{"compound": "silicon", "system": "Fe interstitial, charge 0, spin 1, about Td symmetry, nucleus: Si with 4 Si at 2.36 Å, 5.94 Å from the atom with the most spin, mean of 12 alike", "method": "r2SCAN on HSE06 geometries", "atomic spin population (Voronoi partitioning) [electrons]": 0.001}
{"compound": "monoclinic hafnia", "system": "Y substitutional on Hf, charge +1, spin 1, about C1 symmetry, nucleus: Hf with 7 O at 2.04 to 2.18 Å, 3.82 Å from the atom with the most spin", "method": "hybrid DFT (HSE06)", "remark": "a lower, rearranged state exists", "atomic spin population (Voronoi partitioning) [electrons]": -0.026, "s-orbital spin population in the atom's PAW sphere [electrons]": -0.001, "p-orbital spin population in the atom's PAW sphere [electrons]": -0.001, "d-projected spin magnetization within the atom's PAW sphere [electrons]": -0.027}
{"compound": "β-silicon nitride", "system": "complex formed by a P substitutional on Si and a P substitutional on Si, charge +1, spin 1/2, about C1 symmetry, nucleus: P with 4 N at 1.68 to 2.08 Å, part of the defect and with the most spin", "method": "DD-PBE0 on HSE06 geometries", "remark": "this charge is never the stable one", "atomic spin population (Voronoi partitioning) [electrons]": 0.439}
{"compound": "3C-silicon carbide", "system": "native C interstitial, 3C polytype, charge 0, spin 1, about D2d symmetry, nucleus: Si with 4 C at 1.88 to 1.90 Å, 3.46 Å from the atom with the most spin, mean of 8 alike", "method": "r2SCAN on HSE06 geometries", "atomic spin population (Voronoi partitioning) [electrons]": 0.001}
{"compound": "quartz (silica)", "space_group": "P3_221", "system": "Au substitutional on Si, charge 0, spin 1/2, about C1 symmetry, nucleus: O with 1 Si at 1.65 Å and 1 Au at 1.89 Å, 3.69 Å from the atom with the most spin", "method": "r2SCAN on HSE06 geometries", "atomic spin population (Voronoi partitioning) [electrons]": 0.286}